formula; system; theory; remark; reaction barrier measured from the adsorbed reactant [eV]
Ru(CH2CHCHCH2)(CO)3* → Ru(CH2CHCHCH)(CO)3* + H* on Ru(0001) precovered with 7.5 CO/nm²; 1.59 nm² of surface per periodic cell; RPBE//rev-vdW-DF2; the reactant is unbound in this method, so this means little; 1.35